Computed values

hexagonal La5Si3O13 (space group P6_3/m), (10-11) face, a half layer of O termination above La, O, a half layer of O and LaSiO
functional: DFT (r2SCAN)
outward relaxation of surface O atoms relative to the slab center: -0.17 angstrom

cubic Ca19Ag8N7 (space group Fm-3m), (111) face, N termination above Ca6Ag3
functional: DFT (r2SCAN)
work function: 3.26 eV

ScUS4 (space group C2/m)
functional: r²SCAN+rVV10
closest U–S contact distance: 2.56 angstrom
closest Sc–S contact distance: 2.58 angstrom

trilayer nickelate La-438, neutral missing Ni atom, Wyckoff 4e, x = 0, y = 0, z = 0.12, nickel-rich growth conditions
functional: r²SCAN+U
change in total magnetization: 0.0 μ_B

Cd4Te3Se (space group Pmm2), (100) surface, ending in Cd2TeSe over Cd2Te2, from the bulk band edges
functional: r²SCAN+rVV10
ionization energy: 5.53 eV

orthorhombic Mg2Ir2Ge (space group Immm), (101) face, a half layer of Ge termination above Mg
functional: DFT (r2SCAN)
E_surf: 1.45 J m⁻²

tetragonal AgMg2InSe4 (space group I-42m), (101) face, a half layer of Ag termination above Se, from the bulk band edges
functional: r²SCAN+rVV10
ionization energy: 6.03 eV

cubic ordered InAs0.875P0.125 (space group F-43m), missing As atom, Wyck. 4a, frac. coords. 0 0 0
functional: hybrid DFT (HSE06)
remark: further charges may be stable
E(+3/+1) - E_VBM: 0.11 eV
E_CBM - E(+3/+1): 0.42 eV
E(+1/0) - E_VBM: 0.53 eV
E_CBM - E(+1/0): 0.00 eV

monoclinic RbBS3 (space group P2_1/c), missing Rb atom
functional: r²SCAN with HSE06 band edges
remark: further charges may be stable
E(0/-1) - E_VBM: 0.89 eV
E_CBM - E(0/-1): 2.58 eV

rhombohedral MnSc2SnO6 (space group R3), (01-12) face, O termination above O and 2 Sc, from the bulk band edges
functional: r²SCAN+U
conduction band minimum below the vacuum level: 1.98 eV

tetragonal Mg7NiO8 (space group P4/mmm), (100) face, Mg4O4 termination above Mg3NiO4, from the bulk band edges
functional: hybrid DFT (HSE06)
ionization energy: 5.67 eV

stibioclaudetite (SbAsO3) (space group P2_1/c), Sb-site Te, under the most favorable growth conditions for the defect
functional: r²SCAN+rVV10 with HSE06 band edges
formation energy with the Fermi level at midgap: 1.28 eV

NdCuW2O8 (space group P-1), (001) surface, ending in half a plane of Cu over O
functional: DFT (r2SCAN)
outward relaxation of surface Cu atoms relative to the slab center: -0.54 angstrom

D019 MoIr3, neutral missing Ir atom, Ir-rich conditions
functional: DFT (r2SCAN)
ΔEf: 2.38 eV

hafnon (hafnium orthosilicate), missing Hf atom next to the H interstitial
functional: hybrid DFT (HSE06)
E(-1/-3) - E_VBM: 1.89 eV
E_CBM - E(-1/-3): 5.35 eV

Sr7Os4O19 (space group C2/m), (010) surface, ending in half a plane of O over Sr7Os4O7, 12 O and Sr7Os4O7
functional: DFT (r2SCAN)
E_surf: 0.90 J m⁻²